## Si(100)-(2×1):Cl with Cl–Si–Si–Cl dimers, O atom (in C4H11O3P; bonded to P, and to Si of the surface) of reacted BuPO3H2 (bonded to the surface, from which Cl came loose), surface concentration Γ = 0.42 nm⁻²
r2SCAN ΔSCF on r2SCAN+rVV10 geometries results
remark: not checked against measurements; other products may be lower
core-level O 1s binding-energy shift (relative to O bonded to P in gaseous BuPO3H2): 1.84 eV
initial-state part of the O 1s shift (relative to O bonded to P in gaseous BuPO3H2): 3.78 eV
final-state (screening) part of the O 1s shift (relative to O bonded to P in gaseous BuPO3H2): -1.94 eV

## wurtzite AlN with Ti on 2.08% of the cation sites and C on 2.08% of the anion sites, stress-free, one quasi-random Al47TiCN47 cell, uniform polarization reversal through the layered hexagonal structure
r2SCAN+rVV10 results
remark: not checked against measurements
activation barrier for ferroelectric switching: 214.8 meV per formula unit
energy difference between the reversed and initial states at fixed dopant positions: 8.0 meV per formula unit
spontaneous polarization Ps (half the switched charge along c): 134.0 μC/cm2

## (0001) face of beta-Si3N4 carrying 6.0 NH2 sites and 6.0 NH sites per nm², band of the antisymmetric N-H stretch of NH2 bonded to Hf (the higher in wavenumber of 2 such; one mode per cell) at the reacting site before the step N-HfCl(NH2)2* + NH3 → N-Hf(NH2)3* + HCl (earlier: HfCl4 binds at N-H and loses Cl as HCl, then NH3 replaces the grafted group's Cl with NH2, releasing HCl (twice)), cell area 1.5 nm²
PBEsol results
bond length averaged over the stretching bonds: 1.023 Å

## amorphous InGaO_x (In/Ga = 1/2), O atom (neighbours Ga at 1.80 Å (which has 4 O), Ga at 1.85 Å (4 O), In at 2.39 Å (6 O)), no defects, quench #6, broadening = 1 eV, energy calibrated to expt. ZnO peak
r2SCAN with a full core hole results
remark: not checked against measurements; a learned potential made the glass
O K-edge XAS peak cross-section (1st of 3 peaks): 1.40 Mb
O K-edge XANES peak height (absolute cross section, 2nd of 3 peaks): 0.61 Mb
O K-edge absorption cross section at the 3rd of 3 peaks: 0.35 Mb

## wurtzite AlN alloyed with Mg and Hf at 16.7% and 16.7% of the cation sites, respectively, biaxially strained (+3%) (0001) film, single Al32Mg8Hf8N48 SQS, coherent polarization reversal through the layered hexagonal phase
r2SCAN+rVV10 results
remark: not checked against measurements
activation barrier for ferroelectric switching: 84.2 meV per formula unit
energy difference between the reversed and initial states at fixed dopant positions: -6.0 meV per formula unit
spontaneous polarization Ps (half the switched charge along c): 95.0 μC/cm2

## bare (111)-oriented Al, band of the Al-Cl stretch of Cl bonded to Al and Mo (mixed with the motion of the slab's own bonds; the lower in wavenumber of 2 such; 2 modes per cell) at the reacting site after the step MoCl4* → MoCl3* + Cl* (earlier: MoCl5 dissociates at its bond to Cl), cell area 1.1 nm²
rev-vdW-DF2 results
remark: the product may have lower forms
bond length averaged over the stretching bonds: 2.260 Å

## Hf0.5Zr0.5O2 (polar orthorhombic Pca2₁) doped with Ba on 6.25% of the cation sublattice and charge-balanced by vacancies on 3.12% of O sites, (111) layer biaxially strained by 0%, one Hf15Zr15Ba2O62 quasirandom cell, no configurational averaging
r2SCAN+rVV10 results
mean BEC of Ba: 2.85 e
mean BEC of Hf: 5.21 e
mean BEC of Zr: 5.27 e
mean BEC of O: -2.63 e

## amorphous InGaO_x (In/Ga = 1/1), O atom (bonded to 1 In and 2 Ga; 2.79 Å from the defect) at an O vacancy holding one H (charge -1; as H on metal; the missing O was bonded to 3 In and 1 Ga; nearest metals Ga at 1.5 Å, In at 2.4 Å, In at 2.4 Å, In at 2.5 Å and Ga at 3.6 Å)
r2SCAN results
remark: not checked against measurements; a learned potential made the glass; it may ionize in a larger cell; metals trap two of the electrons, and in HSE06 such forms are almost never as stable as charge +1; without the cell's charged background, about 0.2 eV higher per unit of positive charge; with the core hole its sign may differ
initial-state contribution to the O 1s binding energy shift from the average over O atoms in the defect-free film: 0.38 eV
initial-state contribution to the O 1s binding energy shift, referenced to the same atom with no defect present: -0.28 eV

## amorphous Si2N2O with 1.7 × 10¹⁴ NH2/cm², 3.4 × 10¹⁴ OH/cm² and 3.4 × 10¹⁴ NH/cm², etch step (*O)SiF3 + HF(g) → *OH + SiF4(g) (HF breaking the last Si-O back bond, with a neighbouring group of the surface as the proton's relay; once the site has reacted with 2 HF; the site also has a dative bond to *NH2), at the Si (initially F 1.64/1.64/1.67 Å, N 1.74 Å, O 1.77 Å) where the 1.77 Å bond breaks, 1.18 nm² cell area
HSE06-D3(BJ)//r2SCAN+rVV10 results
remark: not checked against measurements; its edge-sharing tetrahedra may be unusually reactive; one patch of a glass that a learned potential made; one site of one small amorphous model; other bonds change too; the reference surface relaxed to a lower form; the surface is metastable, as it has a lower form
relative energy of the separated products (separated reactants = 0): -0.16 eV
reaction energy ΔEr (free reactants to adsorbed products, desorption excluded): -0.44 eV

## amorphous InZnO_x (In/Zn = 5/1), O atom (bonded to 4 In at 2.13 to 2.44 Å), melt-quench model no. 7, without defects
r2SCAN with semicore states results
remark: such values missed their lab check; a learned potential made the glass
NQCC C_Q for ¹⁷O: 2.13 MHz

## single Se atom on free-standing graphene, V6 pore, 6 rim C–H terminations (one H per rim atom), permeation TS
r2SCAN+rVV10 results
remark: within the noise
3rd highest harmonic normal-mode frequency of the guest with all host atoms frozen: 71 cm-1

## amorphous In-Ga-Zn oxide (In:Ga:Zn = 3:1:2), Zn atom (bonded to 5 O; 2.99 Å from the defect) at an O vacancy with one H 3.6 Å away (charge -1; as H on metal; the missing O was bonded to 3 In and 1 Ga; the metals nearest to the vacant site are Zn at 1.5 Å, Ga at 1.6 Å, In at 2.5 Å, Zn at 2.8 Å and Zn at 3.5 Å)
r2SCAN results
remark: such values missed their lab check; a learned potential made the glass; it may ionize in a larger cell; metals trap two of the electrons, and in HSE06 such forms are almost never as stable as charge +1
nuclear quadrupole coupling constant C_Q of ⁶⁷Zn: -17.5 MHz
asymmetry parameter of the nuclear quadrupole interaction: 0.58

## hydroxylated α-cristobalite SiO2(101) (single silanols, 4.9 OH/nm²), band of the twist of CH2 bonded to C and N (mixed with the rock of CH3 bonded to C; one mode per cell) at the reacting site after the step O-SiMe3* + SiH2(NEt2)2 → O-SiH2(NEt2)* + SiMe3(NEt2) (earlier: SiMe3(NMe2) binds at O-H and loses NMe2 as HNMe2), cell area 1.6 nm²
rev-vdW-DF2 results
remark: not checked against measurements; the product may have lower forms
IR intensity per cell from the dynamic dipole normal to the surface: 1.1 km/mol

## HfF4(100) with one added HfF4 unit, reaction Hf* + 4 F* + 3 HI(g) → HfFI3(g) + 3 HF(g) at the added Hf atom (originally bonded to 6 F), 1.52 nm² surface cell
ωB97M-V//r2SCAN+rVV10 results
remark: r2SCAN+rVV10 missed its lab check on which materials etch
energy of the overall reaction per atom removed: 3.18 eV

## GaAl3P4 (P-43m), tungsten in an interstitial position, alloy with ordered site occupancies, growth conditions best suited to forming the defect, μ_W − μ_W(elemental) = 0 eV
r2SCAN with HSE06 band edges results
remark: a lower state may be missing; an unsure finite-size correction; not checked against measurements
formation energy at the VBM for charge state +3: 2.19 eV

## the reaction SiH3I* → SiH2I* + H* on Ni/Si-terminated NiSi(010) (axes b < a < c)
optB88-vdW//rev-vdW-DF2 results
remark: not checked against measurements
reaction energy with each species adsorbed separately: -0.60 eV

## a-In–Ga–Zn–O with cation ratio In:Ga:Zn = 2:1:3, O atom (neighbours In at 2.16 Å (which has 6 O), In at 2.17 Å (6 O), In at 2.19 Å (5 O), In at 2.20 Å (5 O); 2.98 Å from the defect) at an O vacancy (charge +2; the missing O was bonded to 2 In and 2 Zn; nearest metals In at 2.3 Å, In at 2.6 Å, Zn at 2.7 Å, Zn at 3.0 Å and Zn at 3.1 Å)
LAK on r2SCAN geometries results
remark: such values missed their lab check; a learned potential made the glass; the sign means little, as η is near 1
NQCC C_Q for ¹⁷O: -1.75 MHz
asymmetry parameter of the nuclear quadrupole interaction: 0.92

## HfZrO4 (Pc), tantalum–oxygen defect pair (Ta_Hf–O_i), polar orthorhombic phase, Hf and Zr in alternate (001) planes, charge -2, spin 1/2, about C1 symmetry, nucleus: O with 1 Ta at 2.00 Å, 1 Zr at 2.10 Å, 2 Hf at 2.13 to 2.76 Å and 1 O at 2.27 Å, part of the defect, 2.0 Å from the atom with the most spin
r2SCAN on HSE06 geometries results
¹⁷O CQ: -1.96 MHz
site spin magnetisation (Voronoi-cell integration): 0.029 electrons

## gaseous GaH3(thf), name: trihydrido(tetrahydrofuran)gallium
binary-encounter-Bethe (BEB) theory on G0W0 levels//ωB97X-D3(BJ) results
remark: not checked against measurements
total ionization cross section at an incident electron energy of 12 eV: 0.613 Å²
total ionization cross section at an incident electron energy of 15 eV: 2.21 Å²
total ionization cross section at an incident electron energy of 20 eV: 5.72 Å²
total ionization cross section at an incident electron energy of 30 eV: 11.0 Å²
total ionization cross section at an incident electron energy of 50 eV: 15.5 Å²
total ionization cross section at an incident electron energy of 70 eV: 16.5 Å²

## Sc:Hf0.5Zr0.5O2 in the antipolar Pbca phase, 12.5 cation% Sc, with compensating V_O on 3.12% of O sites, Hf14Zr14Sc4O62 SQS supercell, one configuration, matched to the polar phase's (001) plane at -2% biaxial strain, own lowest-energy orientation
r2SCAN+rVV10 results
remark: not checked against measurements
min(apc, bpc, cpc): 4.943 Å
intermediate axis length of the pseudocubic unit cell: 5.111 Å
maximum pseudocubic lattice parameter: 5.229 Å

## monoclinic ZrO2 (P21/c), silicon–oxygen defect pair (Si_Zr–O_i), charge -1, spin 1/2, about C1 symmetry, nucleus: O with 3 Zr at 2.09 to 2.15 Å, 2.66 Å from the atom with the most spin
HSE06 results
remark: this charge is never the stable one
¹⁷O A-tensor eigenvalue of smallest magnitude: -4.05 MHz
¹⁷O HFC principal value Aii (second largest in magnitude): -4.10 MHz
¹⁷O principal hyperfine coupling constant (largest in magnitude): -11.1 MHz
core spin-polarisation contribution to A_iso(¹⁷O): 1.71 MHz

## SiH3SiH2 adsorbed on an IrSi(011) slab (axes b < a < c), Si-terminated and precovered with 7.6 Si per nm², surface cell area 1.57 nm²
rev-vdW-DF2 results
shortest silicon-silicon bond from adsorbate to surface: 2.35 Å
longest Si-H bond length in the adsorbate: 1.50 Å
d(Si–Si) in the adsorbate: 2.36 Å

## amorphous GaZnO_x (Ga/Zn = 1/5), O atom (bonded to 1 Ga and 2 Zn; 2.83 Å from the defect) at an O vacancy holding one H (charge -1; as H on metal; the missing O was bonded to 4 Zn; nearest metals Zn at 1.9 Å, Zn at 2.0 Å, Zn at 2.1 Å, Zn at 2.2 Å and Zn at 3.4 Å)
HSE06 on r2SCAN geometries results
remark: such values missed their lab check; a learned potential made the glass; it may ionize in a larger cell; metals trap two of the electrons, and in HSE06 such forms are almost never as stable as charge +1
NQCC C_Q for ¹⁷O: 4.71 MHz

## Rh (Fm-3m), F-O complex (off-center substitutional F at the Rh site, interstitial O), 3.93 Å pair in a 108-site cell, first shells of 1 Rh for F and 4 Rh for O, 1 host atom common to both
PBEsol on rescaled r2SCAN geometries results
remark: not checked against measurements; may include binding to the vacancy beside F; the interaction reaches far, so further shells and periodic images may matter
E_bind (> 0 attractive, < 0 repulsive): 0.398 eV

## Ge (Fd-3m), Al_Ge at a Lomer edge dislocation, Burgers vector 1/2⟨110⟩, line along ⟨110⟩, glide plane (001), core structure: 5/7 ring, one defect per 16.1 Å of line
HSE06 on r2SCAN geometries results
remark: the same calculation in r2SCAN missed its lab check in Si; an electronic state is unsure; the crystal between the cell's cores is strongly sheared
defect–dislocation interaction energy at defect charge q = -1, with attraction counted as positive: 0.63 eV

## Ag adatom on Fe(100)
transition-state theory on r2SCAN+rVV10 with RPBE's prefactor results
remark: this method missed its lab check on barriers; the prefactor is assumed, and may be tenfold off
per-path rate constant for adatom exchange with a surface atom at 25 °C: 3.7e-06 s⁻¹
per-path rate constant for adatom exchange with a surface atom at 100 °C: 0.013 s⁻¹
per-path rate constant for adatom exchange with a surface atom at 250 °C: 150 s⁻¹
per-path rate constant for adatom exchange with a surface atom at 400 °C: 26000 s⁻¹

## bare AlN(10-10), ordered monolayer of the thiol C4H10S (R-SH → RS* + H*, R = butyl, H* on a surface anion), 4.32 molecules per nm², 2 per cell
optB88-vdW on rev-vdW-DF2 geometries results
remark: this kind of calculation missed its lab check; such changes were mostly too negative
ΔΦ (vacuum level shift, no band bending): -0.35 eV

## Zn-on-Si substitutional defect near the amorphous SiO2/amorphous InGaZnO4 heterointerface, 4-coordinated site (all O) in amorphous SiO2, 2.3 Å away from interface 1
HSE06 results
remark: one site in one model
net spin moment of the cell at charge -2: 0.00 Bohr magnetons
d(Zn–O), shortest bond of the Zn atom, q = -2: 1.819 Å
IAO atomic charge of Zn for the defect in charge state -2: 1.51 e

## adsorbate-free Cu (111) facet, N atom (in C2H6N; bonded to 2 C, and to 2 Cu of the surface) of the adsorbed product of the step Ta(NMe2)5 → Ta(NMe2)4* + NMe2*, surface concentration Γ = 1.14 nm⁻²
RPBE ΔSCF on r2SCAN+rVV10 geometries results
remark: its lab check passed, but had no case like this; the product may have lower forms; the hole is probably overscreened in this small cell
N 1s core-level binding energy (CLBE, Fermi-level reference, aligned to one measured peak): 397.90 eV

## diffusion of the Si self-interstitial along the coincidence interface of Si-terminated CoSi2(111) with N-terminated WC-type TaN(0001), near-coincidence 7:12 cell, rotated through 10.9°, TaN layer under -2.2% and -2.2% in-plane strain
RPBE results
remark: the same calculation in r2SCAN missed its lab check; an idealized interface; the defect's lowest form includes an antisite, and might come apart; a lower structure may exist; the clean interface may be only metastable
E_seg relative to the same defect in bulk CoSi2 (negative = bound): -1.91 eV

## transition state of the gas-phase ligand exchange MoO2(acac)2 + BH3 → MoH(O)2(acac) + BH2OC(CH3)(CHC(CH3)(O)), singlet path, step 1 of 2; acac: acetylacetonate
ωB97X-V results
r(Mo–O) of the scissile bond: 2.16 Å
molybdenum-oxygen bond order from Mayer analysis for the bond that the reaction breaks: 0.57
r(B–H) of the scissile bond: 1.23 Å
boron-hydrogen bond order from Mayer analysis for the bond that the reaction breaks: 0.79
Mo–H distance (bond formed in the reaction): 2.24 Å
molybdenum-hydrogen bond order from Mayer analysis for the bond that the reaction forms: 0.22

## 3-atom Mg cluster on a single sheet of h-BN, lowest-energy structure lying parallel to the surface
r2SCAN+rVV10 results
shortest Mg-Mg distance in the cluster: 3.20 Å
shortest distance to a surface N atom: 3.64 Å
net Bader charge of the cluster: 0.14 e
μ_spin(cluster), Hirshfeld: 0.0 Bohr magnetons
adhesion energy relative to the free cluster frozen in its supported geometry (positive = bound): 0.43 eV